| crystal | space group | functional | remark | formation energy referenced to the Imm2 phases of In₂AlPSb₂ and In₂AlAsSb₂ [meV atom⁻¹] |
|---|---|---|---|---|
| Al2 As1 In4 P1 Sb4 | C2 | LAK | doubtful: it includes the strain energy of another functional's geometry | -0.709 |